DFT results

crystal & space group & functional & relative change in cell parameter a (%) for a relative volume change of 1% & relative change in cell parameter c (%) for a relative volume change of 1% \\
\hline
Cu3PSe4 & I-42m & DFT-r2SCAN & 0.34 & 0.33 \\